Q: What does LAK give for AuAg2Sb3 (Fmm2) (remark: doubtful: it includes the strain energy of another functional's geometry)?
A: The E_f is 0.33 eV per atom.

Q: What does DFT (LDA) give for Pb3C2Ge (P3m1) (P = 3 GPa)?
A: The calculated band gap is 0.00 eV.

Task: estimate the PBE+U result for LiCoTaO4 (P4322).
Answer: atomic volume 11.4 Å³ per atom

Q: What does HSE06@PBE give for ZnSnH6 (Imma)?
A: The calculated band gap is 0.86 eV.